## decomposition of surface-bound RuOF to surface-bound RuF and oxygen adatom on Ru(0001)
harmonic transition-state theory on optB88-vdW//rev-vdW-DF2 results
remark: the same calculation in rev-vdW-DF2 missed its lab check on barriers
log10 of the forward rate coefficient in s⁻¹ at 200 °C: 10.2
log10 of the forward rate coefficient in s⁻¹ at 300 °C: 10.6
log10 of the forward rate coefficient in s⁻¹ at 400 °C: 11.0
log10(k_rev/s⁻¹) at 300 °C, per site at unit coverages: 4.0

## CH₃C(O)₂CC(C)O(a) → CH₃C(O)O(a) + CC(C)O(a) on the molybdenum (110) surface
harmonic transition-state theory on r²SCAN+rVV10//rev-vdW-DF2 results
remark: the same calculation in rev-vdW-DF2 missed its lab check on barriers
log10 of the forward rate coefficient in s⁻¹ at 200 °C: 7.5
log10 of the forward rate coefficient in s⁻¹ at 300 °C: 8.6
log10 of the forward rate coefficient in s⁻¹ at 400 °C: 9.3
log10(k_rev/s⁻¹) at 300 °C, per site at unit coverages: 6.5